According to r2SCAN, RhSi (space group C2/m) has a density of states within about 0.2 eV of the Fermi energy of 0.187 states/eV per atom and a mean Fermi velocity ⟨vF⟩ of 4.449 10⁵ m/s.
According to EAM (force field), Co3Pt4Cu5 (space group P3m1) has an average volume per atom of 12.7 A^3/atom.
At the PET-OMat-S (machine-learned potential) level, RhNiCuAl (space group Pmmm) shows an E_f of -0.46 eV per atom.
At the PBEsol level, HfMn₄Zn (space group F-43m) shows a density of states within about 0.2 eV of the Fermi energy of 1.164 states/eV per atom.
At the PBEsol level, CmCl3 (space group P63/m) (+1.2% shear strain between [11-20] and [1-100]) shows a magnetic moment per atom of 1.75 μB/atom.
According to r2SCAN, Pd₆SbTe₂ (space group I4mm) ((001) in-plane biaxial strain of +0.5%) has a unit cell dimension a of 4.145 Å, a lattice parameter c of 20.17 Å, a density of 9.730 g/cc, a ⟨dNN⟩ of 2.699 Å, a minimum first-shell coordination distance d_min of Sb of 2.795 Å and a first-shell Sb bond distance (max.) of 2.931 Å.
According to HSE06, Ru₃Co₄Sn₂ (space group P-3m1) (same cell size and shape as Fe₃Co₄Sn₂) (remark: doubtful: this method may have relaxed the cell to another structure than the given one) has a magnetic moment per atom of 1.16 μB/atom.
According to LDA, Cd3Al2O6 (space group R3m) has a density of states within about 0.4 eV of the Fermi energy of 0.187 states/eV per atom.
According to r2SCAN, Hf₂IrSi₂ (space group C2/m) (at 2 GPa) has a density of states within about 0.2 eV of the Fermi energy of 0.417 states/eV per atom.
At the HSE06+D3(BJ) level, ZrTiTe4 (space group P2/m) (+1.2% biaxial strain in the (100) plane) (remark: doubtful: the average over energy may be far from the value at the Fermi level itself, and can even change the other way) shows a density of states within about 0.2 eV of the Fermi energy of 0.191 states/eV per atom.
According to PET-OMat-S (machine-learned potential), Mg₃ZnSeS₂Te (space group Fmm2) has a polycrystalline transverse sound velocity of 2.388 km s⁻¹ and a θD from elastic constants of 270.1 K.
At the HSE06 level, Pb₂SnZnTe₄ (space group P4/mmm) shows a density of states within about 0.2 eV of the Fermi energy of 0.064 states/eV per atom.